{"compound": "monoclinic TaNbVWTe8", "space_group": "Cm", "system": "+3% isotropic strain within the (100) plane", "method": "PBEsol+DMFT", "largest long-lived d-shell local moment in the paramagnetic state [Bohr magnetons]": 1.231, "maximum instantaneous local moment of a d shell [Bohr magnetons]": 2.196, "quasiparticle mass enhancement": 1.678}
{"compound": "trigonal Co2Al3", "space_group": "P-3m1", "method": "PBEsol+DMFT", "largest long-lived d-shell local moment in the paramagnetic state [Bohr magnetons]": 0.169, "maximum instantaneous local moment of a d shell [Bohr magnetons]": 1.332, "quasiparticle mass enhancement": 1.335}
{"compound": "tetragonal CrIr5As", "space_group": "P4/mmm", "system": "in the unit cell of CrPt5As", "method": "PBEsol+DMFT", "largest long-lived d-shell local moment in the paramagnetic state [Bohr magnetons]": 0.649, "maximum instantaneous local moment of a d shell [Bohr magnetons]": 2.135, "quasiparticle mass enhancement": 1.292}
{"compound": "rhombohedral Co2Cu5Al", "space_group": "R-3m", "system": "uniaxial [0001] strain of -1.5%", "method": "PBEsol+DMFT", "largest long-lived d-shell local moment in the paramagnetic state [Bohr magnetons]": 0.929, "maximum instantaneous local moment of a d shell [Bohr magnetons]": 1.629, "quasiparticle mass enhancement": 2.498}
{"compound": "tetragonal MoCrIr6", "space_group": "P4/mmm", "system": "uniaxial [100] strain of -4.5%", "method": "PBEsol+DMFT", "largest long-lived d-shell local moment in the paramagnetic state [Bohr magnetons]": 1.586, "maximum instantaneous local moment of a d shell [Bohr magnetons]": 2.495, "quasiparticle mass enhancement": 1.987}
{"compound": "tetragonal Pt3Ni4Cu", "space_group": "I4/mmm", "system": "external pressure of 15 GPa", "method": "PBEsol+DMFT", "largest long-lived d-shell local moment in the paramagnetic state [Bohr magnetons]": 0.266, "maximum instantaneous local moment of a d shell [Bohr magnetons]": 1.040, "quasiparticle mass enhancement": 1.615}
{"compound": "PdTe2", "space_group": "P-3m1", "system": "+3% biaxial strain in the (10-10) plane", "method": "PBEsol+DMFT", "largest long-lived d-shell local moment in the paramagnetic state [Bohr magnetons]": 0.032, "maximum instantaneous local moment of a d shell [Bohr magnetons]": 0.824, "quasiparticle mass enhancement": 1.019}
{"compound": "tetragonal PtNi4", "space_group": "I4/m", "method": "PBEsol+DMFT", "largest long-lived d-shell local moment in the paramagnetic state [Bohr magnetons]": 0.314, "maximum instantaneous local moment of a d shell [Bohr magnetons]": 1.049, "quasiparticle mass enhancement": 2.011}
{"compound": "monoclinic WVS4", "space_group": "Cm", "method": "PBEsol+DMFT", "largest long-lived d-shell local moment in the paramagnetic state [Bohr magnetons]": 0.279, "maximum instantaneous local moment of a d shell [Bohr magnetons]": 1.797, "quasiparticle mass enhancement": 1.209}
{"compound": "rhombohedral CaCoPd2Ga4", "space_group": "R-3m", "system": "in the unit cell of CaCoNi2Ga4", "method": "PBEsol+DMFT", "largest long-lived d-shell local moment in the paramagnetic state [Bohr magnetons]": 0.328, "maximum instantaneous local moment of a d shell [Bohr magnetons]": 1.389, "quasiparticle mass enhancement": 1.286}
{"compound": "monoclinic Fe2Pt3Ni3", "space_group": "Cm", "method": "PBEsol+DMFT", "largest long-lived d-shell local moment in the paramagnetic state [Bohr magnetons]": 2.556, "maximum instantaneous local moment of a d shell [Bohr magnetons]": 2.791}
{"compound": "tetragonal Mn2CrGa3", "space_group": "P4/mmm", "method": "PBEsol+DMFT", "remark": "not the ground state", "largest long-lived d-shell local moment in the paramagnetic state [Bohr magnetons]": 3.349, "maximum instantaneous local moment of a d shell [Bohr magnetons]": 3.636}